CuMgMo2N3 (space group Pm) by r²SCAN -> density 7.47 g/cm³, energy above competing phases 47 meV/atom, cohesive energy 5.18 eV/atom, states at Fermi level 0.13 per eV per atom
Fe2SiO3Se (space group P-1) by r2SCAN+rVV10 -> density 4.31 g/cm³, energy above competing phases 82 meV/atom, cohesive energy 5.46 eV/atom
Au3MoP2 (space group Pm) by r2SCAN+rVV10 -> density 12.90 g/cm³, energy above competing phases 46 meV/atom, cohesive energy 4.33 eV/atom
CrMnLiS3 (space group R3c) by r²SCAN -> density 3.69 g/cm³, energy above competing phases 88 meV/atom, cohesive energy 4.01 eV/atom
Zn3Sb2As4 (space group P21/c) by r2SCAN+rVV10 -> density 5.38 g/cm³, energy above competing phases -1 meV/atom
Co2CuGe3 (space group P21/c) by r²SCAN -> density 8.21 g/cm³, energy above competing phases 61 meV/atom, cohesive energy 4.17 eV/atom, states at Fermi level 0.30 per eV per atom
zirconium monogermanide (space group Cmcm) by r²SCAN -> density 7.25 g/cm³, cohesive energy 5.65 eV/atom, states at Fermi level 0.293 per eV per atom
Zr2VBi (space group I4/mcm) by r²SCAN -> density 8.43 g/cm³, energy above competing phases 28 meV/atom, cohesive energy 4.87 eV/atom, states at Fermi level 0.86 per eV per atom
AlMn2O2F3 (space group Pca2_1) by r2SCAN+U -> density 4.07 g/cm³, energy above competing phases 43 meV/atom
ordered Sn0.75Ge0.25S (space group R3) by r2SCAN+rVV10 -> density 4.52 g/cm³, energy above competing phases 61 meV/atom, cohesive energy 3.75 eV/atom
ordered spinel Mn3NiLi2O8 by r2SCAN+U -> density 4.45 g/cm³, energy above competing phases -26 meV/atom
PtPdCo2Ge2 (space group Amm2) by r²SCAN -> density 11.35 g/cm³, energy above competing phases 117 meV/atom, cohesive energy 4.69 eV/atom, states at Fermi level 0.33 per eV per atom
TiCaP2O6 (space group P-1) by r2SCAN+U -> density 3.15 g/cm³, energy above competing phases 94 meV/atom
Ta27LiO27 (space group P4/mmm) by r²SCAN -> density 13.11 g/cm³, energy above competing phases 62 meV/atom, cohesive energy 7.45 eV/atom, states at Fermi level 0.29 per eV per atom
NbGaSbO5 (space group P2_1/c) by r2SCAN+rVV10 -> density 5.80 g/cm³, energy above competing phases 137 meV/atom, cohesive energy 5.50 eV/atom
GaZr2MoN5 (space group P1) by r²SCAN -> density 6.28 g/cm³, energy above competing phases 42 meV/atom, cohesive energy 6.05 eV/atom